At the optB88-vdW level, Hg on the Cd site in Sr2CdO3 (space group Imm2) (sublattice concentration 1/5) (remark: doubtful: it includes the strain energy of another functional's geometry) shows an energy of substitution of 0.94 eV.
According to HSE06 hybrid DFT, the (110) surface of Sr4Mg3Ag (space group P4/mmm) (11.4 Å film) has a calculated energy gap of 0.00 eV.
At the HSE06 hybrid DFT level, a ZrMoSi(0 0 1) slab (space group Pnma) (16.3 Å thick film) (remark: doubtful: it includes the strain energy of another functional's geometry) shows a surface energy σ of 2.67 J/m^2.
At the SOGGA level, a sheet of ScSbSe3 shows a VBM depth below vacuum of 5.17 eV.